Calculated properties

DFT (r2SCAN) gives 3C-SiC (F-43m) with Cd on 1.56% of the Si sites (7.6×10²⁰ cm⁻³) (periodic array of neutral dopants, at the undoped r2SCAN lattice, site symmetry -43m) (remark: not checked against measurements) a ⟨dNN⟩ around Cd of 2.155 angstrom, a Cd off-centering distance of 0.00 angstrom, a total spin moment per impurity of 2 Bohr magnetons and a mean radius R1 of the replaced atom's first coordination shell in the dopant-free host of 1.887 angstrom.